Calculated properties

Task: estimate the r2SCAN result for C on Si's site near the interface of nitrided SiO2 on the polar faces of 4H-SiC (1.1 Å into the 4H-SiC from interface 2, the C face, (000-1), of 4H-SiC against nitrided SiO2, at a site bonded to 2 C + 2 N) (remark: one site in one model; its depth differs with its charge; the same calculation in HSE06 missed its lab check).
Answer: effective electron correlation energy, U_eff, of the defect in charge state -3 -0.01 eV

Task: estimate the HSE06 result for interstitial H near the interface of nitrided SiO2 on Si(110) (9.4 Å into Si from interface 1, 2 Si bonds at q = +1, 1 Si bonds at q = -1) (remark: one site in one model; its depth differs with its charge; this method missed its lab check).
Answer: effective electron correlation energy, U_eff, of the defect in charge state 0 -0.23 eV